Computed values

We ran r2SCAN on tetragonal Al1 Fe1 La2 O6 in P4/mmm (under 20 GPa) (remark: doubtful) and found that its largest spin moment on one atom is 2.149 μB.

When tetragonal Ga9 Lu2 Mn5 in I4/mmm is calculated with PBE, the largest spin moment on one atom is 3.180 μB.

When rhombohedral Cs2 F6 K1 V1 in R3̄m is calculated with PBE+U, the largest spin moment on one atom is 1.890 μB.

When monoclinic Ga1 Mo4 S4 Se4 in Cm (-2.25% strain applied along the [001] axis) is calculated with PBE, the largest spin moment on one atom is 0.237 μB.

When orthorhombic Co4 Cr1 La1 in Immm is calculated with PBE, the largest spin moment on one atom is 1.990 μB.

We ran PBEsol on EuScMn4P4 in P2/m (+0.8% uniaxial strain along [010]) and found that its largest spin moment on one atom is 6.352 μB, its energy relative to the unstrained cell is 0.316 meV/atom and its uniaxial stress, positive in tension is 1.025 GPa.

When monoclinic Br2 Cl2 Mn1 Zn1 in C2/m (at the lattice parameters of MnNiCl₂Br₂) is calculated with LDA, the largest spin moment on one atom is 4.364 μB.

When monoclinic H12 N6 Ni1 O4 in C2/m is calculated with HSE03, the largest spin moment on one atom is 1.632 μB.